Computed values

Calculations on C10H4Cl4N2O2 (C2/c) (at 4.5 GPa) with TASK yield a theoretical band gap of 2.84 eV.

Calculations on RhW$_2$Ti$_3$ (P4/mmm, No. 123) with r²SCAN yield a volume of 15.5 Å³ per atom.

With PBEsol, we obtain for SnNiIrZr (R3m, No. 160) (uniaxially strained by -2.4% along [11$\bar{2}$0]) a volume of 16.3 Å³ per atom.

Calculations on ordered PtGe$_{0.5}$Sn$_{0.5}$ (Pmma, No. 51) with r2SCAN+SOC yield a theoretical band gap of 0.00 eV.

With HSE06, we obtain for ordered Mg$_{0.5}$Cd$_{0.5}$S$_{0.5}$Se$_{0.5}$ (R3m, No. 160) (+1.5% strain along [0001], no Poisson relaxation) a theoretical band gap of 2.12 eV.

With HSE06, we obtain for AlW$_6$Ti (P4/mmm, No. 123) a theoretical band gap of 0.00 eV.

With r²SCAN, we obtain for HfZr3N4 (C2/m) a density of states within about 0.2 eV of the Fermi level of 0.307 states/eV per atom.

With PBEsol, we obtain for Cu4AgAl (C2/m) a volume of 12.7 Å³ per atom.

Calculations on C$_3$H$_{20}$N$_4$O$_{10}$ (Fmm2, No. 42) (pressure: 2 GPa) with rVV10 (remark: without LO-TO splitting) yield a highest zone-center phonon frequency of 3384 cm⁻¹.

Calculations on W$_2$C (P$\bar{3}$1m, No. 162) (uniaxially strained by +1.6% along [0001]) with PBEsol yield a density of states within about 0.2 eV of the Fermi level of 0.590 states/eV per atom, an energy relative to the unstrained cell of 3.403 meV/atom and a uniaxial stress, positive in tension of 5.437 GPa.

With r²SCAN, we obtain for PbS3 (P21/m) (at 1.5 GPa) a theoretical band gap of 0.20 eV.

Calculations on NbS2 (R-3m) (-3% uniaxial strain along [11-20]) with HISS yield a theoretical band gap of 0.00 eV. Experiment gives unstrained NbS2 (phase not stated) a band gap of 0 eV (a metal, no gap).

Calculations on CuNbSe3 (R-3) with LDA yield a formation energy of -0.48 eV per atom.

Calculations on ZnPt$_4$Fe (P4/mmm, No. 123) ((001)-plane biaxial strain: -4.5%, cell clamped out of plane) with AM05 yield a net magnetic moment of 0.54 μB per atom.

With vdW-DF2, we obtain for InCo$_2$MnN (P4/mmm, No. 123) a density of states within about 0.2 eV of the Fermi level of 1.027 states/eV per atom, a spin polarisation near the Fermi level of -14.65 % and a largest spin moment on one atom of 2.130 μB.

Calculations on ordered TaReSe$_{2.5}$Te$_{1.5}$ (P3m1, No. 156) with rev-vdW-DF2 yield a volume of 23.0 Å³ per atom.

Calculations on PbBa$_3$O$_4$ (Amm2, No. 38) with HSE06 yield an onset of strong absorption (10 per μm) of 3.723 eV, a reflectance at 589 nm of 13.34 %, a refractive index at 589 nm of 2.151, an extinction coefficient at 589 nm of 0.000, a refractive index at 193 nm of 2.012 and an extinction coefficient at 193 nm of 0.756.

Calculations on AlZr$_3$O (Cmcm, No. 63) ((001)-plane biaxial strain: +1.5%, cell clamped out of plane) with HSE06 yield a density of states within about 0.2 eV of the Fermi level of 0.423 states/eV per atom, an energy relative to the unstrained cell of 7.965 meV/atom and a mean in-plane stress, positive in tension of 4.797 GPa.

With r²SCAN, we obtain for TlHf$_2$C MAX phase (uniaxially strained by -3% along [0001]) a volume of 17.3 Å³ per atom.

With MACE-MPA-0+D3(BJ) (machine-learned potential), we obtain for Ca3SiO (Imma) a formation energy of -1.63 eV per atom.

Calculations on Pb$_2$Hf$_3$ (P4/mbm, No. 127) with HSE06 yield a theoretical band gap of 0.00 eV.

Calculations on ordered MoTe$_{0.25}$S$_{1.75}$ (R3m, No. 160) with HSE06 yield a theoretical band gap of 1.47 eV.

Calculations on HgMg$_5$STe$_5$ (Pmm2, No. 25) with MVS yield a mean electron effective mass of 0.27 electron masses.

With PBEsol, we obtain for CdSrF$_4$ (I4$_1$/a, No. 88) a volume of 14.6 Å³ per atom.